Calculated properties

We ran rev-vdW-DF2//PBE0-D3(BJ) on the gas-phase reaction AlH(CH3)Cl → Al(CH2)Cl + H2 (remark: not checked against measurements) and found that its ΔHr(T = 298 K) is 273.1 kJ/mol.
We ran DFT-PBEsol on alpha-ThSi2-type lanthanum disilicide (space group I41/amd, tetragonal) (remark: not checked against measurements) and found that its square of the intraband plasma energy along the a axis is 28.0 eV² and its cc component of the squared intraband plasma frequency, (ħω_p,cc)² is 29.2 eV².
We ran DFT-HSE06 on a Cu dopant on a Zr site in baddeleyite (zirconia) (charge 0, spin 1/2, about C1 symmetry, nucleus: Zr with 7 O at 2.08 to 2.18 Å, 2.08 Å from the atom with the most spin) (remark: hardly checked against measurements for such a metal; the isotropic part lacks core polarization) and found that its ⁹¹Zr anisotropic hyperfine coupling constant b (A∥ = a + 2b) is -0.47 MHz.
We ran RPBE on rev-vdW-DF2 geometries on one Ag atom on suspended single-layer 1H-TaS2 containing one Ta vacancy (remark: not checked against measurements; leaving the opening costs more) and found that its Eb for penetration through the sheet, from the most stable site is 0.96 eV.
We ran transition-state theory with Eckart tunneling on ωB97M-V//ωB97X-D3(BJ) on the gas-phase abstraction Ga(CH3)3 + CH3 → Ga(CH2)(CH3)2 + CH4 and found that its log₁₀ of the second-order rate constant (cm³ molecule⁻¹ s⁻¹) in the infinite-pressure limit at 100 °C is -18.2, its log₁₀ of the second-order rate constant (cm³ molecule⁻¹ s⁻¹) in the infinite-pressure limit at 200 °C is -17.1, its log₁₀ of the second-order rate constant (cm³ molecule⁻¹ s⁻¹) in the infinite-pressure limit at 300 °C is -16.3 and its log₁₀ of the second-order rate constant (cm³ molecule⁻¹ s⁻¹) in the infinite-pressure limit at 400 °C is -15.6.
We ran ωB97M-V//ωB97X-D3(BJ) on the gas-phase dissociation 1-C4F8⁻ → CF3CF2CFCF + F⁻ (parent molecule: octafluoro-1-butene) (remark: not checked against measurements) and found that its dissociation energy at 0 K is 2.55 eV.
When a surface Ru atom (bonded to 9 Ru, and to Cl of the adsorbate; 1.2 Å below the adsorbate-free surface's top heavy atom) beside intact adsorbed SiH3Cl on (2×2)-O/Ru(0001) (0.25 ML, hcp hollow) (adsorbed at an areal density of 0.99/nm²) is calculated with r2SCAN+rVV10 (remark: at best metastable, as a reacted form is lower), the shortest Ru–Ru bond length is 2.58 angstrom, the d_max(Ru–Ru) is 2.72 angstrom and the substrate–adsorbate bond distance d(Ru–Cl) is 2.57 angstrom.
We ran optB88-vdW//rev-vdW-DF2 on a layer of adsorbed (CH3)3CN on Si-terminated hexagonal MoSi2(10-11) (1.07 nm² surface supercell) (remark: not checked against measurements; the surface itself rearranges; a forced packing, past saturation; may be far too high, as forms that rebuild the surface were set aside) and found that its average formation energy per adsorbate at a coverage of 5.6 nm⁻², relative to gas-phase CH4, NH3 and H2 is 3.74 eV.
When the reaction H* + H* → H2(g) (recombinative desorption) at the two atoms of one dimer (Si-H and Si-H) on hydrogen-terminated Si(001)-2×1 surface with one carbon atom just beneath the reaction site (surface cell area 2.36 nm²) is calculated with rev-vdW-DF2//r2SCAN+rVV10 (remark: not checked against measurements), the ΔE_rxn (separated products) is 2.01 eV, the ΔE_rxn (adsorbed products, before desorption) is 1.93 eV and the ΔE_des of the gaseous product is 0.07 eV.
When a neutral Sn atom on Ga's site in H-covered GaN(0001)-2×2 with N adatoms (1.05 nm² cell) is calculated with r2SCAN+rVV10 (remark: the polar slab has an unscreened field), the mean length of the Sn atom's bonds to the host (in the top atomic layer (a covered site)) is 2.03 Å, the mean length of the Sn atom's bonds to the host (in the top atomic layer (a site that bears an adatom)) is 2.20 Å and the mean length of the Sn atom's bonds to the host (in the fifth atomic layer) is 2.05 Å.
We ran r2SCAN+rVV10 on a free-standing (001) film of 6 cation layers cut from polar orthorhombic (Pca21) Hf0.5Zr0.5O2 (polar axis c, Hf and Zr in alternate planes, with 4 H2O taken up on each face per 26 Å² cell, faces named by its polarization as cut) (remark: not checked against measurements; the film left that phase as it relaxed, and what it became depends on the search) and found that its cation layer 1 effective coordination number (layers numbered from the +P face) is 6.8, its cation layer 2 effective coordination number (layers numbered from the +P face) is 6.7, its cation layer 3 effective coordination number (layers numbered from the +P face) is 6.7, its cation layer 4 effective coordination number (layers numbered from the +P face) is 6.7, its cation layer 5 effective coordination number (layers numbered from the +P face) is 6.7 and its cation layer 6 effective coordination number (layers numbered from the +P face) is 6.8.
We ran r2SCAN on r2SCAN+rVV10 geometries on La in place of Zn at the 180° domain wall on (21-30) in wurtzite ZnO (an IDB* with a kink every 2½ cells, whose step moves those kinks, charge +1, one defect per 89 Å² of wall) (remark: not checked against measurements; uncorrected for its images' field, which can attract the wall) and found that its barrier to the wall stepping through the defect in the more favorable direction is 0.230 eV, its harder-direction activation barrier for a domain-wall step across the defect is 0.241 eV, its overall activation energy for the domain wall to cross the defect, easier direction is 0.580 eV and its largest overall uphill energy for the domain wall to get past the defect, harder of the two directions is 0.612 eV.
We ran ωB97M-V//ωB97X-D3(BJ) on gaseous Cu(NMe2) (name: (dimethylamido)copper) and found that its energy change of the anion on relaxation from the neutral geometry is -0.05 eV.
When an O atom (bonded to 3 In and 1 Zn; 3.68 Å from the defect) at an O vacancy (charge 0; the missing O was bonded to 3 In; nearest metals In at 1.3 Å, In at 2.2 Å, In at 3.0 Å, Zn at 3.3 Å and In at 3.3 Å) in In-Ga-Zn oxide (amorphous, 5:1:6 metal atomic ratio) is calculated with HSE06 on r2SCAN geometries (remark: such values missed their lab check; a learned potential made the glass; includes a lasting rearrangement of the glass; the sign means little, as η is near 1), the C_Q(¹⁷O) is -1.48 MHz.
When N2O adsorbed on β-Si3N4(0001) with 6.0 OH and 6.0 NH per nm² (coverage 0.67 per nm², intact) is calculated with HSE06-D3//r2SCAN+rVV10 (remark: not checked against measurements; the surface is metastable, as it has a lower form), the adsorption energy, negative when adsorption is favourable is -0.26 eV.
When the gas-phase dissociation SiMe3(dmp)⁺ (rearranged) → SiMe2(dmp) + CH3⁺ (dmp: 3-dimethylaminopropyl) is calculated with ωB97M-V//ωB97X-D3(BJ) (remark: not checked against measurements), the dissociation energy at 0 K is 6.47 eV.